Calculated properties

crystal & system & theory & remark & Arrhenius activation energy of molecular desorption (250 °C) [eV] & log10 of the rate constant of molecular desorption in s⁻¹ (150 °C) & log10 of the rate constant of molecular desorption in s⁻¹ (250 °C) & log10 of the rate constant of molecular desorption in s⁻¹ (350 °C) & log10 of the rate constant of molecular desorption in s⁻¹ (450 °C) \\
\hline
amorphous SiO$_2$ with a methylated surface, used as a model of SiOCH, having 2.8 Si-CH$_3$ and 1.4 OH per square nanometer & MoOF4 adsorbed, 1.45 nm² supercell & transition-state theory on optB88-vdW//r²SCAN+rVV10 & not checked against measurements; one patch of a glass that a learned potential made; the slab may have a lower form & 0.77 & 7.9 & 9.6 & 10.8 & 11.7 \\